Simulation summary

* Ge2BiSbSe5 in Cm: GW (G₀W₀@HSE06) calculated smallest direct gap 0.562 eV
* La₂SeO₅ in Aem2, P = 8 GPa: r²SCAN calculated smallest direct gap 3.467 eV
* BaCaBi₂O₄I₂ in Amm2, (001)-plane biaxial strain: +1%: HSEsol calculated smallest direct gap 4.038 eV
* Sc₂GaN₃ in P3̄m1: HSE06 calculated smallest direct gap 3.182 eV